At the optB88-vdW//rev-vdW-DF2 level, the reaction Al(CH3O)* → Al* + CH3O* on Al-terminated D023-ZrAl3(110) (remark: this method puts whole depositions too far uphill) shows a reaction energy at infinite separation of the adsorbed species of -0.46 eV.
At the hybrid DFT (HSE06) level, Nb on Cd's site in Mg3CdTe4 in P-43m (an ordered alloy) (remark: spin-orbit coupling matters here, and is left out; less sure for a partly filled d or f shell; a charge may not be stable; the host's gap may be too narrow) shows a (2+/+) charge transition level above the VBM of 0.20 eV and a (2+/+) charge transition level below the CBM of 2.56 eV.
At the CCSD(T)//ωB97X-D3(BJ) level, the SnCl4 + H2O dissociation channel of the isolated SnCl4(OH2) molecule (remark: not checked against measurements) shows a BDE(0 K) of 0.24 eV.
According to harmonic transition-state theory on RPBE//rev-vdW-DF2, the reaction Ti(CH3)2Cp2* → Ti(CH3)2(Cp)* + (Cp)* on Si/Ti-terminated C54-TiSi2(131) (axes a < b < c) (remark: only an estimate, as no saddle converged) has a log10 kf(200 °C) in s⁻¹ of 3.2, a log10 kf(300 °C) in s⁻¹ of 5.3, a log10 kf(400 °C) in s⁻¹ of 6.8, a log10 of the site-normalized backward rate constant in s⁻¹ at unit coverages, 300 °C of -7.5 and a log10 of the reaction probability per incident gas molecule at 300 °C of -9.1.
According to transition-state theory on RPBE//r2SCAN+rVV10, the reaction O-AlMeCl* + OH → O-AlCl(OH)* + Me (ligand's substitution by a radical; following O-H* + AlMe2Cl → O-AlMeCl* + CH4; the grafted Al is bonded to one O and one OH of the surface) on α-cristobalite SiO2(101) with 4.9 single silanols per nm² (1.63 nm² cell) (remark: not checked against measurements; a barrierless path may exist; the saddle may be that of another motion; the surface has already gained unpaired spins) has a log10(k/s⁻¹) from the adsorbed state at 100 °C of 6.5, a log10(k/s⁻¹) from the adsorbed state at 200 °C of 7.5, a log10(k/s⁻¹) from the adsorbed state at 300 °C of 8.1 and a log10(k/s⁻¹) from the adsorbed state at 400 °C of 8.5.
At the RPBE on rescaled r2SCAN geometries level, He at a vacancy trap on the Au sublattice of AuAl2 in Fm-3m (He coordination: 8 Al + 5 Au) (remark: not checked against measurements; a site further from the vacancy may bind it more) shows an Eb of interstitial He to the vacancy (no ZPE, Eb > 0 for attraction) of -0.09 eV and a trapping energy of interstitial helium at the vacancy (positive if trapping is favourable, including r2SCAN zero-point energy) of -0.09 eV.
At the DD-PBE0 on r2SCAN geometries level, an excess Ir atom in non-crystalline Y2O3 (midgap Fermi level) (remark: not checked against measurements; a learned potential made the glass) shows a charge state with the lowest formation energy of 1 e.
According to r2SCAN+rVV10, an adsorbed cobalt cluster of 6 atoms on clean IrO2(110) (lowest-lying isomer found, unreacted with the support) (remark: this method missed its lab check; may include a change of the surface itself; the thin slab distorts; the reference is hcp Co, though this method puts fcc lower) has an energy per atom relative to the bulk metal of 0.45 eV.
At the HISS level, an extra carbon atom in an interstitial position near the Al2O3/SiC(0001) boundary (4H polytype) (4.0 Å into the amorphous Al2O3 from interface 2, the C face, (000-1), of 4H-SiC against Al2O3, bonded to 1 Al + 2 O at charge +2, bonded to 5 Al at charge -4, Fermi level at the VBM of 4H-SiC, against graphite) (remark: one site in one model; not converged with the cell's size; not checked against measurements) shows a ΔEf, charge state +2 of 0.80 eV and a ΔEf, charge state +1 of 2.22 eV.
According to transition-state theory on rev-vdW-DF2//r2SCAN+rVV10, the reaction AsH3(g) + CH3* → AsH2* + CH4(g) (exchange with a surface group; the molecule's H atom bonds to the surface group's C atom, and the rest of the molecule stays on the surface) at a surface Ga atom at the trench's edge on otherwise adsorbate-free β2(2×4) GaAs(001) (adjacent As-H group, surface supercell of 2.55 nm²) (remark: not checked against measurements) has a log10 r (r in s⁻¹ per free site), from the gas phase at 1 Torr and 400 °C of -3.5, a log10 r (r in s⁻¹ per free site), from the gas phase at 1 Torr and 550 °C of -2.5, a log10 r (r in s⁻¹ per free site), from the gas phase at 1 Torr and 700 °C of -1.7, a log10(k/s⁻¹) from the adsorbed state at 400 °C of 3.8, a log10(k/s⁻¹) from the adsorbed state at 550 °C of 5.3 and a log10(k/s⁻¹) from the adsorbed state at 700 °C of 6.3.
At the G0W0@ωB97X-D3(BJ)//ωB97X-D3(BJ) level, gaseous SiCl2(SH) (name: dichloro(sulfanyl)silicon) (remark: not checked against measurements) shows an IE of occupied level 7, numbered from the top with degenerate levels merged of 13.4 eV, an IE of occupied level 8, numbered from the top with degenerate levels merged of 13.7 eV, an IE of occupied level 9, numbered from the top with degenerate levels merged of 14.3 eV, an IE of occupied level 10, numbered from the top with degenerate levels merged of 15.1 eV, an IE of occupied level 11, numbered from the top with degenerate levels merged of 17.1 eV and an IE of occupied level 12, numbered from the top with degenerate levels merged of 17.5 eV.
According to r2SCAN on HSE06 geometries, a substitutional Tc impurity at the Ti site in rutile (TiO2) (charge +2, spin 1/2, about C2 symmetry, nucleus: O with 3 Ti at 1.93 to 1.97 Å, 5.45 Å from the atom with the most spin, mean of 4 alike) has an electric quadrupole interaction constant eQV_zz/h of O-17 of 1.36 MHz and a spin-up minus spin-down electron count in the atom's Voronoi cell of 0.001 electrons.
At the hybrid DFT (HSE06) level, Mg on Hf's site next to Sc on Hf's site in monoclinic HfO2 in P21/c (charge 0, spin 1/2, about C1 symmetry, nucleus: Hf with 7 O at 2.05 to 2.31 Å, 3.12 Å from the atom with the most spin) (remark: the isotropic part lacks core polarization) shows an A_iso(¹⁷⁷Hf) of -7.47 MHz and a ¹⁷⁷Hf dipolar HFC A_dip (A∥ = A_iso + 2A_dip) of 0.31 MHz.
According to r2SCAN+rVV10, the reaction Si-O + CH3OH → Si-OCH3 + H-O of one molecule with one Si-O bond in porous organosilicate glass (SiCOH) with a CH3:Si ratio of 2:3 (Si27C18O45H54 model) (a single typical 1.61 Å bond between the attacked Si (bound to 4 O) and the leaving O (bound to 2 Si, bond angle 143°)) (remark: not checked against measurements; the glass is a bond-switching model) has an energy of the pre-reaction complex relative to the gas-phase molecule and the bare glass of -0.52 eV.
At the LAK on r2SCAN geometries level, an O atom (bonded to 1 In, 1 Ga and 1 Zn; 3.39 Å from the defect) at an O vacancy with one H 3.4 Å away (charge -1; as H on metal; the missing O was bonded to 3 In and 1 Ga; the metals nearest to the vacant site are Ga at 1.5 Å, Zn at 1.9 Å, Ga at 2.2 Å, Zn at 3.2 Å and Ga at 3.3 Å) in amorphous InGaZnO4 (remark: such values missed their lab check; a learned potential made the glass; metals trap two of the electrons, and in HSE06 such forms are almost never as stable as charge +1) shows a ¹⁷O QCC (C_Q) of 3.95 MHz.
At the DFT (r2SCAN) level, a Ga atom (neighbours O at 1.84, 1.84 and 1.84 Å; H at 1.62 Å; nearest metal In at 2.98 Å; 1.59 Å from the defect) at an O vacancy holding one H (charge +1; as H on metal; the missing O was bonded to 1 In and 2 Ga; nearest metals Ga at 1.6 Å, In at 2.3 Å, Ga at 2.7 Å, Ga at 2.9 Å and Ga at 3.2 Å) in amorphous In-Ga oxide (In:Ga = 1:5) (remark: such values missed their lab check; a learned potential made the glass; includes a lasting rearrangement of the glass) shows a ⁷¹Ga quadrupole coupling C_Q (eQV_zz/h) of 10.6 MHz and an EFG tensor asymmetry of 0.26.
According to spin-polarized r2SCAN+rVV10 on geometries relaxed without spin, a shorted capacitor of polar (Pca21) Hf0.5Zr0.5O2 (001) on Ti-ended TiN(111) and under Ir(111) (8 cation planes thick, ordered alloy, rock-salt TiN and fcc Ir strained to fit the film, abrupt single-domain model, polarization counted from cubic fluorite, polarized toward the top interface) (remark: the same calculation in HSE06 missed its lab check; the top electrode is strained by up to 6.9%) has an electron barrier Φe at the interface with negative bound polarization charge of 1.17 eV, an electron Schottky barrier height with polarization pointing toward the interface of 2.94 eV, a Schottky barrier for holes ΦBp (P away from the contact) of 3.49 eV and a hole SBH at the interface on the head side of the polarization vector of 1.72 eV.
According to DFT-PBEsol, a-Ti45Si30O25 (generated by melt quenching) (remark: a learned potential made the glass) has a ρ of 4.24 g/cm^3.
According to RPBE on r2SCAN geometries, P substituted at the Ta position in non-crystalline TaB2 (site average) (remark: not checked against measurements; a learned potential made the glass) has a formation energy of the substitutional atom, bulk P and Ta references of 3.12 eV.
At the RPBE level, zinc impurity at the CSL Σ3 (111)[1-10] symmetric tilt boundary in face-centred cubic rhodium (one segregated atom for every 0.75 nm² of boundary) (remark: the same calculation in r2SCAN missed its lab check) shows an impurity segregation energy from substitutional solution in bulk rhodium, energetically most favourable site (negative if bound) of -0.09 eV.
According to dielectric-dependent r2SCAN hybrid on r2SCAN geometries, H interstitial at the Si-core 90° Shockley partial dislocation in SiC in F-43m (Burgers vector 1/6⟨112⟩, line along ⟨110⟩, glide plane (111), core structure: glide set, with the double-period reconstruction, one defect per 12.3 Å of line) (remark: the same calculation in r2SCAN missed its lab check in Si) has a defect–dislocation binding energy for q = +1, positive for attraction of 1.49 eV.
According to r2SCAN with half a core hole, an O atom (neighbours Ga at 1.89 Å (which has 5 O), In at 2.06 Å (6 O), In at 2.25 Å (5 O)) in amorphous InGaZnO_x (In/Ga/Zn molar ratio 2/2/1) (no defects, quench #6, broadening = 1 eV, energy calibrated to expt. ZnO peak) (remark: such values missed their lab check; a learned potential made the glass) has an O K-edge XANES onset energy at σ = 0.25 Mb of 531.30 eV, a centre of gravity of the oxygen K-edge X-ray absorption spectrum over 528–548 eV of 538.62 eV, a position of the 1st of 3 absorption peaks at the O K edge of 533.8 eV, an O K-edge photoabsorption peak location (no. 2 of 3) of 535.9 eV and an oxygen K-edge NEXAFS peak position (3rd peak out of 3) of 539.7 eV.
According to DFT (r2SCAN), InP (F-43m) with F on 3.12% of the P sites (6.1×10²⁰ cm⁻³) (periodic array of neutral dopants, at the undoped r2SCAN+rVV10 lattice, site symmetry mm2, no spin-orbit coupling) (remark: not checked against measurements; another form is close in energy, and other methods may prefer it) has a change in energy with doping of the lowest level arising from valence band edge splitting of -0.099 eV, a VBM spectral weight (lowest split component) of 58 %, a valence band edge shift due to doping (second split component from the bottom) of 0.000 eV and a spectral weight of the second-lowest VBM-derived level of 30 %.
According to DFT (r2SCAN), a freestanding 1.83 nm (110) film of TiAl in P4/mmm (Miller indices referred to the 4-atom cell, 13-layer slab with symmetric Al termination, T = 300 K, transport along [1-10], atomic-sphere projection) (remark: magnetic here, unlike the bulk, perhaps spuriously; functionals differ widely on its moments) has a ballistic conductance projected onto layer 7 from the top (Al), normalised to the total of 0.9 %, a ballistic conductance projected onto layer 8 from the top (Ti), normalised to the total of 16.6 %, a ballistic conductance projected onto layer 9 from the top (Al), normalised to the total of 0.9 %, a ballistic conductance projected onto layer 10 from the top (Ti), normalised to the total of 12.9 %, a ballistic conductance projected onto layer 11 from the top (Al), normalised to the total of 0.8 % and a ballistic conductance projected onto layer 12 from the top (Ti), normalised to the total of 16.7 %.